First-principles data

Mg3CdBr8 (space group R-3m) was studied in r2SCAN+rVV10, where its mean net atomic charge of Mg from Bader analysis equals 1.71 e, its mean net atomic charge of Cd from Bader analysis equals 1.08 e and its mean net atomic charge of Br from Bader analysis equals -0.78 e.

Within r²SCAN, sodium yttrium rhodium oxide (Na2YRhO4) (space group P2/m) is found to have an energy offset between the first and second valence bands of 0.52 eV.